Calculated properties

modified spinel Zn2SiO4
functional: HSE06 hybrid DFT
calculated largest spacing between adjacent energy levels near the Fermi level: 4.222 eV
calculated HOMO-LUMO gap: 4.222 eV
lab value: Zn2SiO4 (willemite, R-3): band gap 5.4 eV

CaPd4P2 [P42/mnm]
functional: rev-vdW-DF2
D(E) averaged from about 0.4 eV below to about 0.4 eV above EF: 0.515 states/eV per atom